## GaAl5PAs5 (space group Pmm2), Si-for-P substitution, 1-in-4 replacement
r2SCAN+rVV10 results
substitution energy: 2.4 eV

## ZrHg (space group P4/mmm), Ti substituting for Zr, 1 in 16
GGA-PBEsol results
remark: doubtful
substitution energy: 0.4 eV

## SrAgO2 (space group C2/m), Pt-for-Ag substitution (10-fold site), 1-in-6 replacement
SCAN results
remark: doubtful: it includes the strain energy of another functional's geometry
substitution energy: -0.7 eV

## TaPd (space group P4/nmm), In substituting for Pd, 1 in 16
PET-OMAD-S (machine-learned potential) results
substitution energy: 1.1 eV